First-principles data

ωB97X-D3(BJ) predicts that the gas-phase protonolysis TS for WBr4I + HI → WBr3I2 + HBr (doublet pathway) has a H-Br distance (forming bond) of 1.74 Å and a H-Br Mayer bond order (forming bond) of 0.40.